BeZnCdTe₃ (Cc) | DFT-PBEsol | direction-averaged hole mass mh (harmonic mean) 0.235 m_e | Hill shear modulus 23.44 GPa | E_Hill 60.74 GPa | ω_max(Γ) of the simulation cell 454.1 cm-1 | ΔE_mix vs. Imm2 BeZn₂Te₃ and Imm2 BeCd₂Te₃ 3.639 meV atom⁻¹ | Poisson's ratio (Voigt–Reuss–Hill average) 0.296
Sc2Ni2Sn (P4/mbm), (100) surface, 3.6 Å film | DFT (r2SCAN) (remark: doubtful: it includes the strain energy of another functional's geometry) | surface formation energy 1.55 J m-2